DFT results

Compound	Space group	Method	Remark	Magnetic moment per atom [μB/atom]
TiGeSiO₆	#46	HSE	-	0.00
FeGa4N5	C2	r²SCAN	-	0.00
CsZnFeTe₃	#25	r²SCAN+rVV10	-	0.00
GaBP2O8	P3221	r²SCAN	-	0.00
(SeCl3)(SO3Cl)	P21	r²SCAN+D4	-	0.00
NdCuS₂	#14	GGA-PBE	4f moments left out	0.00
Y3FeO6	Cmc21	r²SCAN	-	0.50
Sr₂MnWO₆	#14	r²SCAN+U	-	0.00
Sc₂V₃F₁₅	#25	r²SCAN+U	-	0.00
NaLuSe₂	#166	r²SCAN+rVV10	-	0.00
perovskite YVO₃	#62	r²SCAN+rVV10	-	0.40
Li₃Rh₂	#62	r²SCAN+rVV10	the magnetic order is undecided	0.00